Simulation summary

compound; symmetry; case; method; remark; result
SiF₃N(CH₃)₂(a) → N(CH₃)₂(a) + SiF₃(a), CoSi(100), Co/Si termination; -; -; harmonic transition-state theory on rev-vdW-DF2; "this method missed its lab check on barriers; the saddle is mainly another motion than the bond's breaking"; log10 of the fraction of gas-phase collisions with the surface that lead to reaction at 300 °C -2.8
clean Ge(100)-p(2×2) with buckled dimers; -; "surface Ge atom (bonded to 3 Ge, and to N of the adsorbate; 0.4 Å below the adsorbate-free surface's top heavy atom) beside the adsorbed product of the step SiH2(NEt2)2 → SiH2(NEt2)* + NEt2*, adsorbed at an areal density of 0.78/nm²"; r2SCAN ΔSCF on r2SCAN+rVV10 geometries; "its lab check passed, but had no case like this; a 3p hole stands in for the 3d one; the product may have lower forms"; "EB(Ge 3d5/2) (adsorbate-free surface E_vac = 0, calibrated to one experimental line) 34.11 eV; ΔEB(Ge 3d5/2) relative to the substrate line 0.31 eV; initial-state term of ΔEB(Ge 3d5/2) relative to the substrate line 0.12 eV; final-state contribution to the Ge 3d5/2 core-level shift relative to the substrate peak 0.19 eV"
Si(111) with an overlayer of Si₃N₄; -; "N atom (bonded to 3 Si at 1.76 to 1.77 Å; 3.4 Å from the defect's centre; 0.7 Å into the amorphous Si3N4 from the interface) at an N vacancy (charge 0; spin moment 1 μB; 1.2 Å into the amorphous Si3N4 from the interface) in a stack"; HSE06 ΔSCF; "atoms' shifts narrowly missed their lab check; one small model of the interface; the mean of any spin-split line"; XPS binding-energy shift of N 1s from the same atom's defect-free value -0.22 eV
a-InGaZnO (In:Ga:Zn = 2:3:1) with one O atom replaced by Cl; -; -; DD-PBE0; "a learned potential made the glass; not checked against measurements; the sites that gave a value needn't be typical"; site-to-site standard deviation of the oxygen vacancy filling energy (from ½Cl₂, charge +2 → +1, EF at the conduction band minimum) 0.51 eV
α-Ga₂O₃; R-3c; Zr_Ga, charge state +1; HSE06 (partly with r2SCAN force constants) + T-matrix; "not checked against measurements; the defect's scattering is probably a little low; a charged defect's resonance can depend on the cell's size"; lowest resonance frequency in phonon scattering from the phase shifts, including broad resonances 4.1 THz
H doping on the O site in an amorphous Al₂O₃ capacitor stack with Ru(0001) electrodes on both sides; -; site in the amorphous Al₂O₃ film with 3 Al bonds, 8.1 Å from the electrode's outermost plane at interface 1, 10.5×10¹³ cm⁻²; r²SCAN; "one site in one model; includes another atom's leaving its site"; "defect-to-electrode electron transfer (Bader charge analysis) 0.68; Bader partial charge of H -0.79 e; nearest-neighbour distance of the H atom (H–Al) 1.720 Å"
Co(CH₂CHCH₂)(CO)₂ + N₂O → CoO(CH₂CHCH₂)(CO)₂ + N₂ (O transfer, gas phase); -; -; ωB97X-D3(BJ); a species has a lower, rearranged form; "r_Co–O (new bond in product 1) 1.69 Å; Mayer's bond order for the new cobalt-oxygen bond in the first-listed product 1.39; Hirshfeld charge q(Co) in the first product 0.09 e"
H_i near the SiO₂/Si₀.₇₅Ge₀.₂₅(110) interface, Si₀.₇₅Ge₀.₂₅ coherently strained to Si; -; depth 2.2 Å in Si₀.₇₅Ge₀.₂₅ (interface 1), 2-fold Si coordination for q = +1, 1-fold for q = -1; HISS; "one site in one model; shallow levels aren't counted"; "stable charge state q at EF = EV (Si₀.₇₅Ge₀.₂₅) 1 e; q (EF at Si₀.₇₅Ge₀.₂₅ CBM) -1 e"
hydroxyl-covered m-HfO₂(-111) with terminal OH at 2.3/nm², bridging OH at 2.3/nm² and H₂O at 2.3/nm²; -; "surface Hf atom (bonded to 6 O, and to O of the adsorbate; 1.9 Å below the adsorbate-free surface's top heavy atom) beside the adsorbed product of the step O-H* + AlMe2(OiPr) → O-AlMe(OiPr)* + CH4, adsorbed at an areal density of 0.76/nm²"; PBEsol ΔSCF on r2SCAN+rVV10 geometries; "its lab check passed, but had no case like this; the product may have lower forms; less sure for a transition metal in a compound"; ΔEB(Hf 4f7/2) relative to the substrate line 0.26 eV
a-In–Ga–Zn–O with cation ratio In:Ga:Zn = 5:1:3; -; Zn atom (bonded to 4 O at 1.93 to 2.04 Å), melt-quench model no. 6, without defects; r2SCAN with semicore states; "such values missed their lab check; a learned potential made the glass"; C_Q (e²qQ/h) of ⁶⁷Zn 20.6 MHz
m-ZrO₂; -; Nb_Zr-Fᵢ, charge -1, spin 1/2, about C1 symmetry, nucleus: Zr with 7 O at 2.05 to 2.30 Å, 3.38 Å from the atom with the most spin; DD-PBE0 on HSE06 geometries; not checked against measurements; ⁹¹Zr nuclear quadrupole coupling constant (NQCC) -34.1 MHz
the reactant complex of the gas-phase ligand exchange ZrH2F2 + AlH3 → ZrH3F + AlH2F; -; singlet; PW6B95-D3(BJ)//ωB97X-D3(BJ); not checked against measurements; enthalpy at 298 K with respect to the infinitely separated reactants -169.9 kJ mol⁻¹
gaseous SiH2(iBu); -; name: dihydrido(isobutyl)silicon; G0W0@ωB97X-D3(BJ)//ωB97X-D3(BJ); not checked against measurements; "negative of the energy of occupied level 1 relative to vacuum, counted from the highest, degenerate levels grouped 8.2 eV; negative of the energy of occupied level 2 relative to vacuum, counted from the highest, degenerate levels grouped 11.0 eV; negative of the energy of occupied level 3 relative to vacuum, counted from the highest, degenerate levels grouped 11.8 eV; negative of the energy of occupied level 4 relative to vacuum, counted from the highest, degenerate levels grouped 12.0 eV; negative of the energy of occupied level 5 relative to vacuum, counted from the highest, degenerate levels grouped 12.3 eV; negative of the energy of occupied level 6 relative to vacuum, counted from the highest, degenerate levels grouped 12.5 eV"
4H-SiC; P6₃mc; Mg incorporated on the Si sublattice next to vanadium incorporated on the Si sublattice, 4H polytype, charge -2, spin 1/2, on the quasi-cubic site of Si and the quasi-cubic site of Si, about C1 symmetry, nucleus: V with 4 C at 1.85 to 2.01 Å, part of the defect and with the most spin; PBEsol on HSE06 geometries; "transition-metal guests' couplings missed their lab check; the orbital term is left out, and may be large"; "A_iso(⁵¹V) -61.1 MHz; dipolar ⁵¹V hyperfine coupling T (A∥ = a_iso + 2T) -79.7 MHz"
HCN* → CN* + H* on Ir(100); -; -; r2SCAN+rVV10//rev-vdW-DF2; not checked against measurements; reaction energy at infinite separation of the adsorbed species -0.14 eV
polar o-phase (Pca21) Hf₀.₂₅Zr₀.₇₅O₂ containing uncompensated O vacancies at a site concentration of 3.12%; -; no applied stress, one quasirandom Zr₂₄Hf₈O₆₂ supercell, single-domain homogeneous reversal, Pbcm-mediated, O crossing from one side of the cation planes to the other; GGA-PBEsol; "not checked against measurements; a harder search found a lower structure"; "energy barrier to polarisation reversal, ΔEb 122.9 meV per formula unit; energy of the polarization-reversed state with respect to the starting state, for a fixed dopant arrangement 3.3 meV per formula unit"
hydroxylated α-cristobalite SiO₂(101) (single silanols, 4.9 OH/nm²); -; "surface O atom (bonded to Si, and to Si of the adsorbate; level with the adsorbate-free surface's top heavy atom) beside the adsorbed product of the step O-SiMe2(OMe)* + O3 → O-SiMe(OMe)(OOOMe)* (earlier: SiMe2(OMe)2 binds at O-H and loses OMe as MeOH), adsorbed at an areal density of 0.61/nm²"; r2SCAN+rVV10; the product may have lower forms; "d_O-Si 1.61 Å; d(O–Si_ads) 1.60 Å"
the reaction NbCl5* → NbCl4* + Cl* on Si-terminated NbSi2(10-12) precovered with 3.3 N(CH3)2 per nm²; -; 1.53 nm² cell; optB88-vdW//rev-vdW-DF2; "the same calculation in rev-vdW-DF2 missed its lab check on clean surfaces' barriers; the layer rearranges into a higher form than its reference, and a lower one may exist; the saddle has no imaginary mode on a rigid slab; the surface itself rearranges; the search may have missed a lower arrangement of the layer"; forward barrier Ea,fwd, referenced to the adsorbed reactant 0.13 eV
beta-Si₃N₄; -; Irᵢ, charge 0, spin 1/2, about C1 symmetry, nucleus: Si with 4 N at 1.72 to 1.74 Å, 3.54 Å from the atom with the most spin; HSE06; -; "atomic spin population (Voronoi partitioning) 0.008 electrons; integrated p spin density inside the atomic PAW sphere 0.002 electrons; d-orbital spin population in the atom's PAW sphere 0.003 electrons"
a-InGaZnO₄ at a low density of 4.75 g/cm³; -; "O atom (bonded to 1 In and 3 Zn; to 1 Ga and 2 Zn without the defect; 2.66 Å from the defect) at an O vacancy holding two H (charge 0; as two H on metals; the missing O was bonded to 1 In and 3 Zn; nearest metals Zn at 1.8 Å, In at 1.9 Å, Zn at 2.0 Å, Zn at 3.2 Å and Zn at 3.2 Å)"; r²SCAN; "such values missed their lab check; a learned potential made the glass; includes a lasting rearrangement of the glass"; "¹⁷O QCC (C_Q) 2.59 MHz; EFG asymmetry parameter η 0.56"
Si,Ce-codoped polar orthorhombic Hf₀.₅Zr₀.₅O₂ (Pca2₁) with 3.12% Si and 3.12% Ce on the cation sites; -; stress-free, single Hf₁₅Zr₁₅SiCeO₆₄ special quasirandom structure, lowest-barrier path found without constraints for polarization reversal in 32 formula units; r2SCAN+rVV10; not checked against measurements; energy barrier to polarisation reversal, ΔEb 16.4 meV per formula unit
tetragonal SrTiO3; I4/mcm; Ag on Ti's site, charge -1, spin 1, about C1 symmetry, nucleus: O with 2 Ti at 1.93 to 1.98 Å and 2 Sr at 2.61 to 2.67 Å, 5.85 Å from the atom with the most spin, mean of 2 alike; HSE06; some of the distortion may be the host's own; "¹⁷O HFC principal value Aii (lowest in magnitude) -1.78 MHz; ¹⁷O HFC principal value Aii (second largest in magnitude) -1.82 MHz; largest-magnitude principal value of the ¹⁷O hyperfine tensor -4.65 MHz; core spin-polarisation contribution to A_iso(¹⁷O) 0.72 MHz"
the second intermediate in the aqueous cleavage of the Si-O bond of Si(OSiH3)F2-OSiH3 (a cluster model of SiO2) by H3PO4; -; "3 further explicit waters, etchant at 1 mol/L, associative path; at this point: adduct"; ωB97M-V/SMD//B3LYP-D4; -; "WBI(Si–O_leaving) 0.70; leaving-oxygen IAO charge -1.01 e"
CuAu-I ordered InGaAs2; P-4m2; Pt on Ga's site, an ordered alloy, in its lowest form at each charge; HSE06; not checked against measurements; "(0/-1) charge transition level above the VBM 0.46 eV; shift per unit pressure of the (0/-1) defect level measured from the valence band edge, ET − EV -2 meV/GPa; pressure coefficient of the depth of the (0/-1) charge transition level below the conduction band edge 106 meV/GPa"
Si(110) surface with its remaining dangling bonds terminated by H; -; reaction Si2H6(g) → Si2H5* + H* (dissociative adsorption) at two top atoms that face each other across a trough (bare Si and bare Si), 1.25 nm² supercell; rev-vdW-DF2//r2SCAN+rVV10; "r2SCAN+rVV10 missed its lab check on barriers; a barrierless path may exist"; "activation barrier from the adsorbed state 0.04 eV; ΔETS with reactants at infinite separation as reference -0.23 eV; reverse activation energy 2.22 eV; overall energy barrier (largest rise from any state to a later one) 0.04 eV"
amorphous In-Ga-Zn oxide (In:Ga:Zn = 10:1:1); -; O atom (bonded to 4 In at 2.13 to 2.45 Å), defect-free, quenched sample 6; LAK on r2SCAN geometries; "such values missed their lab check; a learned potential made the glass"; ¹⁷O QCC (C_Q) 2.21 MHz
Ru(0001), with a quarter layer of O in hcp hollows (2×2); -; "band of the bend of CH bonded to two C and Ru (mixed with the C-C stretch of CH bonded to two C and Ru; the 5th highest in wavenumber of 7 such; 2 modes per cell) at the reacting site after the step RuCp2 → Ru(C5H5)* + C5H5*, 1.0 nm² cell"; GGA-PBEsol; "not checked against measurements; the product may have lower forms"; out-of-plane IR intensity per cell 0.1 km/mol
the reaction Si2H6* + Cl* → SiH3SiH2* + HCl* on Si-terminated TaSi2(10-12) precovered with 9.2 Cl per nm²; -; 1.53 nm² cell; RPBE//rev-vdW-DF2; "the surface itself rearranges; the layer rearranges into a lower form than its reference; it may split as it lands; the layer rearranges into a higher form than its reference, and a lower one may exist; an adsorbed state may be short-lived; the layer has a lower arrangement that the search missed; the barrier may be too high, as the path starts above the reactants' lowest state; may include a further rebuilding of the surface; the layer is metastable"; E_act vs. separately adsorbed reactants 3.52 eV
reaction CO* → C* + O* on Al/Co-terminated CoAl(110) precovered with 6.6 O per nm²; -; supercell area of 0.91 nm²; harmonic transition-state theory on rev-vdW-DF2; "this method missed its lab check on clean surfaces' barriers; the program warned about an electronic state"; "200 °C forward rate constant, log10(k/s⁻¹) -4.4; 300 °C forward rate constant, log10(k/s⁻¹) -1.5; 400 °C forward rate constant, log10(k/s⁻¹) 0.5"
bare Ta(110) surface; -; "surface Ta atom (bonded to 10 Ta, and to 2 O of the adsorbate; 0.1 Å above the adsorbate-free surface's top heavy atom) beside intact adsorbed HCOOH, adsorbed at an areal density of 0.81/nm²"; RPBE ΔSCF on r2SCAN+rVV10 geometries; -; "BE(Ta 4f7/2) relative to the Fermi edge with single-line experimental calibration 22.34 eV; ΔEB(Ta 4f7/2) relative to the substrate line 0.77 eV"
indium zinc oxide (amorphous, 1 In per 1 Zn); -; O atom (bonded to 2 In and 2 Zn at 2.03 to 2.20 Å), melt-quench model no. 7, without defects; r2SCAN with semicore states; "such values missed their lab check; a learned potential made the glass"; ¹⁷O QCC (C_Q) -2.68 MHz
isolated Nb adatom at the A-type step (square microfacet) of Pt(111); -; -; transition-state theory on RPBE with PBEsol's prefactor; "the same calculation in r2SCAN+rVV10 missed its lab check on barriers; the adatom is metastable, as it's lower once it enters or rearranges the surface"; "step-down hop rate per path at 25 °C 1.9e-08 s⁻¹; step-down hop rate per path at 100 °C 0.00023 s⁻¹; step-down hop rate per path at 250 °C 10 s⁻¹; step-down hop rate per path at 400 °C 3900 s⁻¹"